Computed values

compound  functional  remark  n-type SBH [eV]  p-type SBH [eV]
monolayer MoSe2 on Cu(111)  r2SCAN+rVV10 with HSE06 band edges  this method failed a lab check: a barrier's change between two contacts, against spectra  0.588  1.217